DFT results

Q: What does B3LYP-D4/C-PCM give for the intermediate state in Si-O bond cleavage by H₃PO₄(aq) in SiO₂ modeled as the cluster Si(OH)₂F-OSi(OH)₃ (2 further explicit waters, etchant at 1 mol/L, associative path; at this point: adduct)?
A: The Si(central)–O(leaving) bond length is 1.667 Å.

Q: What does B3LYP-D4/C-PCM give for the fourth transition state in the aqueous cleavage of the Si-O bond of Si(OH)F2-OSi(OH)3 (a cluster model of SiO2) by HO2⁻ (keeping its O-O bond) (3 further explicit waters, etchant at 1 mol/L, associative path; at this point: Si-O breaks)?
A: The Si(central)–O(leaving) bond length is 2.364 Å and the absolute value of the imaginary frequency is 82 cm⁻¹.

Task: estimate the B3LYP-D4/C-PCM result for TS1 for H₃O⁺ acid hydrolysis of the Si-O bond in SiF₃-OSiH₃, a SiO₂ cluster model, in water (no further explicit waters, etchant at 1 mol/L, associative path; at this point: Si-O forms and H transfer).
Answer: Si(central)–O(leaving) bond length 1.689 Å, absolute value of the imaginary frequency 157 cm⁻¹, interatomic distance r(Si-O) for the developing bond 2.452 Å and angle between the forming bond and the leaving-group bond 68 degrees

Task: estimate the ωB97X-D3(BJ) result for the product complex of the gas-phase ligand exchange Ir(hfac)(CO)2 + SiH2Cl2 → IrCl(CO)2 + SiH2ClOC(CF3)(CHC(CF3)(O)) (singlet; hfac: hexafluoroacetylacetonate).
Answer: d(Si–O) for the bond formed by the reaction 1.80 Å and MBO(Si–O) for the bond formed during the reaction 1.44